{"compound": "amorphous In-Ga oxide (In:Ga = 1:1)", "system": "O atom (bonded to 3 In and 1 Ga at 1.84 to 2.32 Å), defect-free, quenched sample 6", "method": "HSE06 on r2SCAN geometries", "remark": "such values missed their lab check; a learned potential made the glass", "¹⁷O NMR quadrupolar coupling parameter C_Q [MHz]": 2.77}
{"compound": "amorphous In-Ga oxide (In:Ga = 1:5)", "system": "O atom (bonded to 3 Ga; 2.68 Å from the defect) at an O vacancy holding one H (charge +1; as H on metal; the missing O was bonded to 1 In and 2 Ga; nearest metals Ga at 1.6 Å, In at 2.3 Å, Ga at 2.7 Å, Ga at 2.9 Å and Ga at 3.2 Å)", "method": "HSE06 on r2SCAN geometries", "remark": "such values missed their lab check; a learned potential made the glass; includes a lasting rearrangement of the glass", "¹⁷O NMR quadrupolar coupling parameter C_Q [MHz]": 4.21}
{"compound": "In-Ga-Zn oxide (amorphous, 2:3:1 metal atomic ratio)", "system": "O atom (bonded to 1 In and 2 Ga; 3.68 Å from the defect) at an O vacancy (charge +2; the missing O was bonded to 2 In, 1 Ga and 1 Zn; nearest metals In at 2.3 Å, Zn at 2.3 Å, In at 2.9 Å, Ga at 2.9 Å and Ga at 3.4 Å)", "method": "LAK on r2SCAN geometries", "remark": "such values missed their lab check; a learned potential made the glass", "¹⁷O NMR quadrupolar coupling parameter C_Q [MHz]": 4.02}
{"compound": "In-Ga-Zn oxide (amorphous, 3:2:1 metal atomic ratio)", "system": "O atom (bonded to 2 In and 1 Ga; 2.75 Å from the defect) at an O vacancy holding two H (charge 0; as two H on metals; the missing O was bonded to 3 In and 1 Ga; nearest metals In at 2.1 Å, Ga at 2.2 Å, In at 2.4 Å, In at 2.4 Å and Ga at 3.7 Å)", "method": "HSE06 on r2SCAN geometries", "remark": "such values missed their lab check; a learned potential made the glass", "¹⁷O NMR quadrupolar coupling parameter C_Q [MHz]": 5.34}
{"compound": "amorphous Ga2O3", "system": "O atom (bonded to 3 Ga; 2.95 Å from the defect) at interstitial H (charge -1; as H on metal; nearest metals Ga at 1.6 Å, Ga at 2.0 Å, Ga at 3.1 Å, Ga at 3.6 Å and Ga at 3.6 Å)", "method": "r2SCAN", "remark": "such values missed their lab check; a learned potential made the glass; usually not the lowest form at this charge", "¹⁷O NMR quadrupolar coupling parameter C_Q [MHz]": 4.96, "EFG asymmetry parameter η": 0.48}
{"compound": "In-Ga-Zn oxide (amorphous, 2:1:3 metal atomic ratio)", "system": "O atom (bonded to 1 In, 1 Ga and 2 Zn; 3.76 Å from the defect) at interstitial H (charge +1; as a hydroxyl; nearest metals In at 2.5 Å, In at 2.6 Å, Ga at 2.6 Å, Zn at 2.7 Å and In at 2.7 Å)", "method": "LAK on r2SCAN geometries", "remark": "such values missed their lab check; a learned potential made the glass", "¹⁷O NMR quadrupolar coupling parameter C_Q [MHz]": -2.14}
{"compound": "amorphous Ga-Zn-O with Ga:Zn = 1:1", "system": "O atom (bonded to 3 Ga at 1.82 to 1.86 Å), non-defective cell, melt-quench realization 7", "method": "r2SCAN", "remark": "such values missed their lab check; a learned potential made the glass", "¹⁷O NMR quadrupolar coupling parameter C_Q [MHz]": 5.39, "EFG asymmetry parameter η": 0.62}
{"compound": "amorphous In-Ga-Zn oxide (In:Ga:Zn = 1:4:1)", "system": "O atom (bonded to 2 In and 1 Ga; 3.50 Å from the defect) at an O vacancy (charge +2; the missing O was bonded to 2 Ga and 1 Zn; nearest metals Zn at 2.0 Å, Ga at 2.3 Å, Ga at 2.6 Å, In at 3.0 Å and Ga at 3.7 Å)", "method": "r2SCAN", "remark": "such values missed their lab check; a learned potential made the glass; includes a lasting rearrangement of the glass", "¹⁷O NMR quadrupolar coupling parameter C_Q [MHz]": 6.12, "EFG asymmetry parameter η": 0.16}
{"compound": "amorphous In-Ga-O with In:Ga = 1:2", "system": "O atom (bonded to 2 In and 1 Ga; to 3 In and 1 Ga without the defect; 3.96 Å from the defect) at an O vacancy holding one H (charge -1; as H on metal; the missing O was bonded to 1 In and 2 Ga; nearest metals Ga at 1.5 Å, In at 1.6 Å, Ga at 2.3 Å, Ga at 3.3 Å and In at 3.4 Å)", "method": "HSE06 on r2SCAN geometries", "remark": "such values missed their lab check; a learned potential made the glass; metals trap two of the electrons, and in HSE06 such forms are almost never as stable as charge +1; the sign means little, as η is near 1", "¹⁷O NMR quadrupolar coupling parameter C_Q [MHz]": 3.65}
{"compound": "In-Ga-Zn oxide (amorphous, 5:1:3 metal atomic ratio)", "system": "O atom (bonded to 1 In and 2 Zn at 1.90 to 2.05 Å), non-defective cell, melt-quench realization 5", "method": "HSE06 on r2SCAN geometries", "remark": "such values missed their lab check; a learned potential made the glass", "¹⁷O NMR quadrupolar coupling parameter C_Q [MHz]": 4.65}
{"compound": "amorphous Ga-Zn-O with Ga:Zn = 5:1", "system": "O atom (bonded to 2 Ga and 2 Zn; 3.27 Å from the defect) at an O vacancy with one H 2.1 Å away (charge -1; as H on metal; the missing O was bonded to 3 Ga; the metals nearest to the vacant site are Ga at 1.5 Å, Ga at 1.7 Å, Ga at 2.5 Å, Ga at 3.5 Å and Zn at 3.5 Å)", "method": "LAK on r2SCAN geometries", "remark": "such values missed their lab check; a learned potential made the glass; metals trap two of the electrons", "¹⁷O NMR quadrupolar coupling parameter C_Q [MHz]": -4.39}
{"compound": "amorphous Ga-Zn-O with Ga:Zn = 2:1", "system": "O atom (bonded to 2 Ga and 1 Zn at 1.84 to 2.07 Å) (the higher in coupling of 2 such), non-defective cell, melt-quench realization 5", "method": "r2SCAN", "remark": "such values missed their lab check; a learned potential made the glass", "¹⁷O NMR quadrupolar coupling parameter C_Q [MHz]": 5.45, "EFG asymmetry parameter η": 0.79}
{"compound": "In-Ga-Zn oxide (amorphous, 10:1:1 metal atomic ratio)", "system": "O atom (bonded to 3 In and 1 Ga; 2.95 Å from the defect) at an O vacancy holding one H (charge +1; as H on metal; the missing O was bonded to 3 In and 1 Ga; nearest metals Ga at 1.8 Å, In at 2.2 Å, In at 2.5 Å, In at 2.8 Å and In at 3.6 Å)", "method": "r2SCAN", "remark": "such values missed their lab check; a learned potential made the glass; the structure isn't a minimum in HSE06", "¹⁷O NMR quadrupolar coupling parameter C_Q [MHz]": -2.73, "EFG asymmetry parameter η": 0.11}
{"compound": "amorphous In-Zn-O with In:Zn = 2:1", "system": "O atom (bonded to 4 In; 3.16 Å from the defect) at interstitial H (charge -1; as a hydroxyl; nearest metals Zn at 2.4 Å, Zn at 2.6 Å, In at 2.7 Å, In at 2.8 Å and In at 2.8 Å)", "method": "r2SCAN", "remark": "such values missed their lab check; a learned potential made the glass; it may ionize in a larger cell; metals trap two of the electrons, and in HSE06 such forms are almost never as stable as charge +1", "¹⁷O NMR quadrupolar coupling parameter C_Q [MHz]": -2.43, "EFG asymmetry parameter η": 0.35}
{"compound": "amorphous In-Ga-O with In:Ga = 2:1", "system": "O atom (bonded to 3 In and 1 Ga; 3.84 Å from the defect) at an O vacancy holding two H (charge 0; as two H on metals; the missing O was bonded to 2 In and 2 Ga; nearest metals In at 1.9 Å, Ga at 2.1 Å, In at 2.1 Å, Ga at 2.9 Å and Ga at 3.4 Å)", "method": "LAK on r2SCAN geometries", "remark": "such values missed their lab check; a learned potential made the glass; includes a lasting rearrangement of the glass", "¹⁷O NMR quadrupolar coupling parameter C_Q [MHz]": -2.41}
{"compound": "amorphous Ga-Zn-O with Ga:Zn = 1:2", "system": "O atom (bonded to 1 Ga and 2 Zn; 3.58 Å from the defect) at interstitial H (charge +1; as a hydroxyl; nearest metals Zn at 2.4 Å, Ga at 2.4 Å, Zn at 2.5 Å, Zn at 2.7 Å and Ga at 2.9 Å)", "method": "LAK on r2SCAN geometries", "remark": "such values missed their lab check; a learned potential made the glass", "¹⁷O NMR quadrupolar coupling parameter C_Q [MHz]": 5.33}
{"compound": "amorphous InGaZnO₄ generated with a cooling rate of 3 K/ps", "system": "O atom (bonded to 1 In, 1 Ga and 2 Zn at 1.85 to 2.25 Å), non-defective cell, melt-quench realization 6", "method": "HSE06 on r2SCAN geometries", "remark": "such values missed their lab check; a learned potential made the glass", "¹⁷O NMR quadrupolar coupling parameter C_Q [MHz]": 2.64}
{"compound": "amorphous In-Ga-Zn oxide (In:Ga:Zn = 1:3:2)", "system": "O atom (bonded to 1 In, 2 Ga and 1 Zn; 3.54 Å from the defect) at interstitial H (charge +1; as a hydroxyl; nearest metals Ga at 2.4 Å, Ga at 2.5 Å, Ga at 2.5 Å, Zn at 2.6 Å and In at 3.1 Å)", "method": "LAK on r2SCAN geometries", "remark": "such values missed their lab check; a learned potential made the glass", "¹⁷O NMR quadrupolar coupling parameter C_Q [MHz]": 1.49}
{"compound": "amorphous In-Ga-O with In:Ga = 3:1", "system": "O atom (bonded to 2 In and 1 Ga; 3.01 Å from the defect) at an O vacancy with one H 2.6 Å away (charge -1; as H on metal; the missing O was bonded to 3 In; the metals nearest to the vacant site are In at 1.6 Å, In at 2.2 Å, In at 2.5 Å, In at 2.8 Å and Ga at 3.0 Å)", "method": "LAK on r2SCAN geometries", "remark": "such values missed their lab check; a learned potential made the glass; it may ionize in a larger cell; metals trap two of the electrons, and in HSE06 such forms are almost never as stable as charge +1", "¹⁷O NMR quadrupolar coupling parameter C_Q [MHz]": 4.18}